Simulation summary

Formula; Space group; Case; Method; Remark; Result
amorphous phase of In-Ga-Zn-O with 2:2:1 cation stoichiometry; -; O atom (bonded to 2 In, 1 Ga and 1 Zn at 1.91 to 2.37 Å), pristine structure from quench run 2; r2SCAN with semicore states; "such values missed their lab check; a learned potential made the glass"; ¹⁷O quadrupolar coupling constant C_Q 2.69 MHz
thermal Ru ALD (precursor: Ru(TMM)(CO)3, first reactant: O3, second reactant: H2, substrate: Ru(0001)); -; doses: 10 Pa for 2 s then 100 Pa for 10 s then 100 Pa for 10 s, with 5 s purges, tmm: trimethylenemethane; a mean-field microkinetic model on rev-vdW-DF2 (worse than guessing on published processes); "this model missed its lab check; the model has no sink for the precursor's carbon, so any that stays limits growth; the precursor may go on decomposing, so the real window may end far lower; the film may be impure"; onset temperature of the ALD window in a scan from 50 to 400 °C 100 °C
gas-phase dissociative ionization e⁻ + HfCl3(OtBu) → HfCl2(OtBu)⁺ + Cl + 2 e⁻; -; -; ωB97M-V//ωB97X-D3(BJ); not checked against measurements; reaction threshold energy from thermochemistry at 0 K 12.25 eV
amorphous InZnO_x (In/Zn = 5/1); -; "O atom (of a hydroxyl; neighbours In at 2.14 Å (which has 5 O), In at 2.22 Å (6 O), In at 2.33 Å (5 O); H at 1.001 Å; 1.0 Å from the defect) at interstitial H (charge +1; as a hydroxyl; nearest metals In at 2.5 Å, In at 2.6 Å, In at 2.7 Å, In at 2.9 Å and In at 3.0 Å)"; HSE06 ΔSCF on r2SCAN geometries; "a learned potential made the glass; without the cell's charged background, about 0.2 eV higher per unit of positive charge"; ΔBE(O 1s) relative to the O mean in the defect-free film 1.84 eV
H interstitial in low-density amorphous InGaZnO4 (4.75 g/cm³); -; number of atoms: 168, sample index: 5; DD-PBE0 + transition-state theory with r2SCAN prefactors; "a learned potential made the glass; the activation energy is too high, to judge by measurements"; "log10 of the defect diffusion coefficient in cm²/s at 100 °C, with the Fermi level at the CBM and trapping at charge -1 -29.1; log10 of the defect diffusion coefficient in cm²/s at 200 °C, with the Fermi level at the CBM and trapping at charge -1 -23.2; log10 of the defect diffusion coefficient in cm²/s at 300 °C, with the Fermi level at the CBM and trapping at charge -1 -19.3; log10 of the defect diffusion coefficient in cm²/s at 400 °C, with the Fermi level at the CBM and trapping at charge -1 -16.6"
hydroxylated HfO2 (monoclinic) (001), 7.6 bridging OH/nm^2; -; reaction O-H* + Hf(NEtMe)4 → O-Hf(NEtMe)3* + HNEtMe (first ligand exchange), cell cross-section 1.06 nm² parallel to the surface; RPBE//r2SCAN+rVV10; not checked against measurements; "energy of the separated products relative to the separated reactants -0.13 eV; reaction energy from separated reactants to separated products, best site found -0.18 eV; energy of reaction from isolated reactants to adsorbed products, before any product desorbs 1.30 eV; energy of desorption of the gaseous product -1.43 eV"
free-standing 2H-WSe2 monolayer with an adsorbed Se atom; -; -; DFT-HSE06; such values missed their lab check; "charge-state transition level (0/1−) referenced to the VBM 2.26 eV; charge-state transition level (0/1−) under the CBM -0.19 eV; (0/-1) transition level referenced to vacuum -3.21 eV"
elementary step *O2 → 2 *O on Ir(111) in the presence of 1.2 adsorbed EtCp per nm²; -; 1.61 nm² of surface per periodic cell; rev-vdW-DF2; not checked against measurements; ΔE_r (each adsorbed species calculated separately) -2.18 eV
bare (100) face of TiN; -; "reaction Ru(C6H6)(chd) → Ru(chd)* + C6H6* (Ru(C6H6)(chd) = (benzene)(1,3-cyclohexadiene)ruthenium) at a full inhibitor layer of acetic acid (bound by AcOH → C2H3O2* + ½ H2; 5.6 per nm²), less one molecule per cell,, cell footprint 1.78 nm²"; optB88-vdW//r2SCAN+rVV10; "not checked against measurements; its electronic state is in doubt"; E(adsorbed products) − E(separated reactants) -1.09 eV
alpha-quartz SiO2; P3221; Pb atom occupying a Si lattice site, μ_tot(q = 0) = 0 μB, μ_tot(q = -1) = 1 μB; DD-r2SCAN; -; "charge-state transition level (0/1−) referenced to the VBM 6.51 eV; charge-state transition level (0/1−) under the CBM 4.07 eV"
gas-phase reaction Hf(CF3)(OMe)3 → Hf(OMe)3 + CF3; -; -; a collision-limit estimate on CCSD(T)//PBE0-D3(BJ); not checked against measurements; "upper limit of log10 k∞ (k∞ in s⁻¹) at 200 °C -16.0; upper limit of log10 k∞ (k∞ in s⁻¹) at 300 °C -9.5; upper limit of log10 k∞ (k∞ in s⁻¹) at 400 °C -5.0"
Al; Fm-3m; under [100] uniaxial tensile stress; DFT-r2SCAN; past the first instability in r2SCAN; "ΔV/V_0 at 35% tensile strain 23.4 %; ΔV/V_0 at 37.5% tensile strain 25.4 %"
3C-SiC:As (F-43m, [As] = 1.5×10²¹ cm⁻³, 3.12% of C sites); -; periodically doped with neutral impurities, r2SCAN cell parameters from before doping, excluding SOC; HSE06 on r2SCAN geometries; not checked against measurements; "shift with doping of the lowest-lying state of the split conduction band minimum (CBM) -0.470 eV; spectral weight carried by the lowest level arising from the conduction-band-edge splitting 33 %; doping-induced shift of the second-lowest level of the split conduction band edge 0.015 eV; fraction of conduction-band-edge spectral weight in the second lowest of the split levels 66 %"
a parallel bilayer of WS2 in AbA BcB stacking; -; under a vertical pressure of 1 GPa, sites lettered from the bottom, anions in capitals; rev-vdW-DF2 with spin-orbit coupling; not checked against measurements; "energy difference between the two topmost valence bands at K 88 meV; mean on-site electrostatic potential of the top layer with respect to that of the bottom layer -74.9 mV"
wurtzite GaN with Gd on 16.7% of the cation sites; -; (0001) film at 0% biaxial strain, one quasi-random Ga40Gd8N48 cell; r2SCAN+rVV10; not checked against measurements; thickness-extensional coupling factor squared, k_t² 4.3 %
Si(100)-(2×1), with one Cl on each dimer atom; -; N atom (bonded to 2 C, and to Si of the surface) of intact adsorbed imidazole, coverage 0.85 per nm²; r2SCAN+rVV10; a bond of the surface opens; "distance from N to its nearest bonded C neighbour 1.33 Å; length of the longest nitrogen–carbon bond 1.39 Å; N(adsorbate)-Si(surface) bond distance 1.83 Å; height above the topmost non-hydrogen atom of the adsorbate-free surface -0.2 Å"
wurtzite ZnO containing 50 at.% magnesium relative to total cations; -; single-domain (0001) epitaxial film, +1% biaxial strain, alloy modeled by one Zn24Mg24O48 SQS; DFT (LDA); not checked against measurements; "elastic stiffness C11 207 GPa; elastic stiffness C12 119 GPa; elastic stiffness C13 110 GPa; elastic stiffness C33 160 GPa; elastic stiffness C44 49 GPa"
amorphous ZrF4; -; reaction Zr* + F* + Al(CH3)3(g) → Zr(CH3)* + AlF(CH3)2(g) at a top Zr atom (originally bonded to 6 F), simulation cell with a 1.39 nm² cross-section parallel to the surface; rev-vdW-DF2//r2SCAN+rVV10; "not checked against measurements; one site of one small amorphous model"; ligand-uptake reaction energy 0.34 eV
rutile SnO2; -; Na atom occupying a Sn lattice site, -3 charge state, 1 × 10²⁰ defects per cm³, at 300 K within the relaxation time approximation, excluding scattering by free carriers; r2SCAN + T-matrix and Boltzmann transport; "this method missed its lab check on dopants that give free carriers; the defect's scattering is probably a little low; the change in the bonds probably reaches beyond the atoms calculated"; "phonon frequency at 50% cumulative lattice thermal conductivity 2.4 THz; Λ_ph at 50% cumulative κ_ph 88 nm"
adsorbed RhCl on Rh(111); -; -; rev-vdW-DF2; this method missed its lab check; ΔE_f (vs. Rh(s), HCl(g), H2(g)) 0.24 eV
dissociative (e,2e) reaction of gas-phase RhBr leading to Br⁺ and atomic Rh; -; -; ωB97M-V//ωB97X-D3(BJ); "not checked against measurements; includes a large, rough spin-orbit shift; a ground state's spin is unsure; an atom's spin-orbit lowering may be too small"; reaction threshold energy from thermochemistry at 0 K 14.91 eV
bare α-Al2O3(0001); -; "surface Al atom (bonded to 5 O; 0.7 Å below the adsorbate-free surface's top heavy atom) beside reacted AlEt3 (split into C2H5Al (on O) and 2 × C2H5 (on Al)), coverage 0.73 per nm²"; HSE06 ΔSCF on r2SCAN+rVV10 geometries; "its lab check passed, but had no case like this; other products may be lower"; binding energy offset of the aluminum 2p3/2 photoemission peak from the substrate's own peak 0.01 eV
polar Pca2₁ phase of Hf0.5Zr0.5O2 with 6.25 cat.% Ge; -; (111) film, 0% biaxial strain, Hf15Zr15Ge2O64 SQS cell, homogeneous polarization switching via Pbcm with O crossing the cation planes; r2SCAN+rVV10; "this method missed its lab check; real films switch at far lower fields"; "intrinsic coercive field for forward switching, from the steepest slope of the energy path 17.9 MV/cm; E_c,int from the path's maximum slope, backward direction 19.2 MV/cm"
gaseous ReCp(C2Me2)(CO)2; -; C2Me2: 2-butyne; PBE0-D3(BJ); -; "dipole moment 4.39 D; ε_HOMO -5.36 eV; calculated HOMO–LUMO gap 4.91 eV; vibrational zero-point energy 495.3 kJ/mol; standard-state entropy at 298 K 510 J/(mol K); harmonic wavenumber of the most intense infrared absorption 2001 1/cm"
α-AlF3(01-12) carrying one AlF3 adspecies; -; reaction Al* + F* + H(Me2amd)(g) → Al(Me2amd)* + HF(g) (Me2amd = N,N'-dimethylacetamidinate) at the added Al atom (originally bonded to 5 F), simulation cell with a 1.92 nm² cross-section parallel to the surface; r2SCAN+rVV10; "not checked against measurements; a state may be metastable"; ligand-uptake reaction energy 0.02 eV
the gas-phase addition MoO2Cl2 + CH4 → Mo(CH3O)(OH)Cl2; -; -; PW6B95-D3(BJ)//ωB97X-D3(BJ); not checked against measurements; 298 K reaction enthalpy 107.0 kJ/mol
CH3N(CH3)CH2C(CH3)O adsorbate on the NiSi(111) slab with mixed Ni–Si termination and a pre-existing O adlayer of 10.4 atoms/nm²; -; 1.16 nm² of surface per periodic cell; optB88-vdW//rev-vdW-DF2; "the same calculation in rev-vdW-DF2 missed its lab check on clean surfaces; the surface itself rearranges; the layer rearranges into a lower form than its reference; the layer has a lower arrangement that the search missed; the search may have missed a lower arrangement of the layer; may include a further rebuilding of the surface"; "chemisorption or physisorption energy (negative if bound) -3.46 eV; weakening of adsorption relative to the clean surface (positive if weaker) -0.66 eV"
reaction CH2N* → CH2* + N* on Si-terminated ZrSi2(021) (axes c < a < b); -; -; harmonic transition-state theory on optB88-vdW//rev-vdW-DF2; the same calculation in rev-vdW-DF2 missed its lab check on barriers; "log10 of the forward rate coefficient in s⁻¹ at 200 °C 5.2; log10 of the forward rate coefficient in s⁻¹ at 300 °C 6.6; log10 of the forward rate coefficient in s⁻¹ at 400 °C 7.6; common logarithm of the rate constant of the back reaction in s⁻¹ per site, at 300 °C and unit coverages 0.7"
pristine Co(0001); -; Cl atom (bonded to 3 Co of the surface) of reacted MoO2Cl2 (split into ClMoO2 (on Co) and Cl (on Co)), coverage 1.19 × 10¹⁴ cm⁻²; PBEsol ΔSCF on r2SCAN+rVV10 geometries; "its lab check passed, but had no case like this; other products may be lower"; Cl 2p3/2 XPS peak position on a Fermi-referenced binding-energy scale calibrated with one measured line 198.66 eV
monoclinic Ga2O3; -; Pd atom occupying a Ga lattice site, lowest-energy configuration for each charge state; DFT-HSE06; "the supercell may bias an open shell's anisotropy; not checked against measurements"; "biaxial strain coefficient of the formation energy ((001) plane, tensile strain positive) in charge state -1, Fermi energy at the valence-band maximum -157 meV/%; strain coefficient of the formation energy for uniaxial stress along [100], tension positive, charge state q = -1, E_F = VBM -35 meV/%"
AlN(0001) with 3/4 ML NH2 and 1/4 ML NH3 on the top-layer Al atoms; -; reaction N-H* + MoOCl4 → N-MoOCl3* + HCl, 1.00 nm² slab cell, gas phase at 10 Pa; transition-state theory on rev-vdW-DF2//r2SCAN+rVV10; "this method missed its lab check on sticking probabilities; an electron probably moves on adsorption; other bonds change too; the adsorbed molecule is an ion; the polar slab has an unscreened field"; "k_B T² d ln k/dT for the reaction from the adsorbed state at 250 °C 0.66 eV; log10 of the forward rate constant from the adsorbed state (s⁻¹) at 250 °C 5.3"
slab model of the orthorhombic Pca21 ZrO2 (111) surface (free-standing, 2 cation layers); -; polar axis [001], adsorbed species: OH⁻ (positive face) and H⁺ (negative face), 1 each per 46 Å²; r2SCAN+rVV10; not checked against measurements; "effective CN in cation plane 1, counted from the surface toward which the polarization points 6.0; effective CN in cation plane 2, counted from the surface toward which the polarization points 5.8"